Computed values

* polar orthorhombic Hf₀.₅Zr₀.₅O₂(001) thin film (space group Pca2_1) with silicon-terminated CoSi₂(001) top and bottom electrodes shorted together, 8 cation planes thick, ordered alloy, fluorite-type CoSi2 strained to fit the film, abrupt single-domain model, polarization counted from cubic fluorite, with 1/2 O added and 1/2 H added for each outermost cation at its top interface, polarized away from the top interface, at the interface that the polarization points away from: r2SCAN+rVV10 (remark: not checked against measurements; the electrode is strained by up to 5.1%; an electrode reconstructed) 2D density of H(film)···Si(electrode) close contacts 3.8 per nm², shortest H(film)–Si(electrode) distance 1.54 Å, average H–Si contact length (H in the film, Si in the electrode) 1.54 Å, 2D density of O(film)···Si(electrode) close contacts 11.4 per nm², shortest O(film)–Si(electrode) distance 1.65 Å, average O–Si contact length (O in the film, Si in the electrode) 1.66 Å